Simulation summary

| formula | symmetry | case | functional | remark | result |
|---|---|---|---|---|---|
| Ti2TaMo3 | P4mm | - | HSE06 | - | D(E) averaged from about 0.2 eV below to about 0.2 eV above E<sub>F</sub> 0.907 states/eV per atom |
| CoPtCu | I4mm | (100) surface, 4.0 Å film | PBEsol+SOC | - | D(E) averaged from about 0.2 eV below to about 0.2 eV above E<sub>F</sub> 1.120 states/eV per atom; maximum atom-resolved spin moment 1.925 μ_B; magnitude of the largest atomic orbital magnetic moment 0.130 μ_B |
| rock salt cerium monoantimonide | - | (001) slab, 15.7 Å film | PBEsol+SOC | doubtful | D(E) averaged from about 0.2 eV below to about 0.2 eV above E<sub>F</sub> 4.635 states/eV per atom; maximum atom-resolved spin moment 0.701 μ_B; magnitude of the largest atomic orbital magnetic moment 0.757 μ_B |
| ScPt<sub>2</sub>Si<sub>2</sub> (scandium platinum silicide) | P4/nmm | (100) slab, 5.8 Å film | HSE06 | doubtful | D(E) averaged from about 0.2 eV below to about 0.2 eV above E<sub>F</sub> 0.454 states/eV per atom |
| Hf5In3 | - | (110) film, about 11 Å thick ({100} on the underlying cubic axes), with Sn for the outermost In | v2-sregTM | - | D(E) averaged from about 0.2 eV below to about 0.2 eV above E<sub>F</sub> 0.899 states/eV per atom |
| Zr<sub>3</sub>SnN (zirconium tin nitride) | Cmcm | - | vdW-DF2 | - | D(E) averaged from about 0.2 eV below to about 0.2 eV above E<sub>F</sub> 0.460 states/eV per atom |
| Ir3Co4 | P-1 | (010) surface, 10.4 Å film | HSE06 | - | D(E) averaged from about 0.2 eV below to about 0.2 eV above E<sub>F</sub> 0.358 states/eV per atom |
| Ba3SrPt3 | R-3 | (0001) surface, 12.0 Å film | r2SCAN | - | D(E) averaged from about 0.2 eV below to about 0.2 eV above E<sub>F</sub> 0.507 states/eV per atom |
| CeRuSi<sub>3</sub> (cerium ruthenium silicide) | I4mm | (100) slab, 6.2 Å film | r2SCAN | - | D(E) averaged from about 0.2 eV below to about 0.2 eV above E<sub>F</sub> 1.232 states/eV per atom |
| intermetallic Zr<sub>4</sub>Co | Ibam | (010) slab, 6.3 Å film | LDA | - | D(E) averaged from about 0.2 eV below to about 0.2 eV above E<sub>F</sub> 1.548 states/eV per atom |
| intermetallic YbZnPb | - | (10-10) film, about 8 Å thick | PBEsol | doubtful | D(E) averaged from about 0.2 eV below to about 0.2 eV above E<sub>F</sub> 2.189 states/eV per atom |
| intermetallic YbGa<sub>2</sub>Al<sub>2</sub> | I4/mmm | - | rVV10 | - | D(E) averaged from about 0.2 eV below to about 0.2 eV above E<sub>F</sub> 0.308 states/eV per atom |
| intermetallic FeCo<sub>4</sub> | I4/m | (110) slab, 4.4 Å film | HSE06 | - | D(E) averaged from about 0.2 eV below to about 0.2 eV above E<sub>F</sub> 0.325 states/eV per atom; spin polarization around the Fermi energy -15.23 %; maximum atom-resolved spin moment 3.064 μ_B |
| HfMo<sub>2</sub>N<sub>3</sub> (hafnium molybdenum nitride) | P6<sub>3</sub>22 | (10-10) slab, 4.3 Å film | PBEsol | - | D(E) averaged from about 0.2 eV below to about 0.2 eV above E<sub>F</sub> 0.648 states/eV per atom |
| intermetallic Ir<sub>8</sub>Pd | I4/mmm | (001) slab, 7.7 Å film | r2SCAN | - | D(E) averaged from about 0.2 eV below to about 0.2 eV above E<sub>F</sub> 1.315 states/eV per atom |
| LaNiAs2 | P4/nmm | (100) surface, 9.9 Å film | HSE06 | - | D(E) averaged from about 0.2 eV below to about 0.2 eV above E<sub>F</sub> 0.437 states/eV per atom |
| ZrVSb (zirconium vanadium antimonide) | - | (100) film, about 8 Å thick (on the ordered crystal's own axes) | HSE06 | - | D(E) averaged from about 0.2 eV below to about 0.2 eV above E<sub>F</sub> 0.432 states/eV per atom |
| intermetallic Ti<sub>5</sub>In<sub>2</sub>Bi | I4/mmm | (100) slab, 6.3 Å film | vdW-DF3-opt2 | - | D(E) averaged from about 0.2 eV below to about 0.2 eV above E<sub>F</sub> 1.354 states/eV per atom |
| Zr3IrNi2Zn3 | P-62m | (10-10) surface, 12.2 Å film | vdW-DF2 | - | D(E) averaged from about 0.2 eV below to about 0.2 eV above E<sub>F</sub> 0.842 states/eV per atom |
| cobalt metal | P6/mmm | (0001) slab, 11.2 Å film | optPBE-vdW | - | D(E) averaged from about 0.2 eV below to about 0.2 eV above E<sub>F</sub> 1.150 states/eV per atom; spin polarization around the Fermi energy -74.98 %; maximum atom-resolved spin moment 1.727 μ_B |
| BaAu2InSn | - | (100) film, about 9 Å thick | LDA | doubtful | D(E) averaged from about 0.2 eV below to about 0.2 eV above E<sub>F</sub> 0.463 states/eV per atom |
| NpPd<sub>2</sub>Si<sub>2</sub> (neptunium palladium silicide) | I4/mmm | - | HSE06 | not the ground state | D(E) averaged from about 0.2 eV below to about 0.2 eV above E<sub>F</sub> 0.515 states/eV per atom; spin polarization around the Fermi energy -10.16 %; maximum atom-resolved spin moment 3.700 μ_B |
| intermetallic TaRh<sub>2</sub> | I4<sub>1</sub>/amd | (001) slab, 6.0 Å film | EV93 | - | D(E) averaged from about 0.2 eV below to about 0.2 eV above E<sub>F</sub> 0.554 states/eV per atom |
| KRh<sub>2</sub>P<sub>2</sub> (potassium rhodium phosphide) | I4/mmm | (100) slab, 5.8 Å film | MS-B86bl | - | D(E) averaged from about 0.2 eV below to about 0.2 eV above E<sub>F</sub> 0.698 states/eV per atom |